{"formula": "amorphous InGaZnO4 of low density (5.24 g/cm³)", "case": "O atom (bonded to 2 In and 1 Ga at 1.89 to 2.10 Å), defect-free, quenched sample 3", "xc": "LAK on r²SCAN geometries", "remark": "such values missed their lab check; a learned potential made the glass", "¹⁷O NMR quadrupolar coupling parameter C_Q [MHz]": 4.94}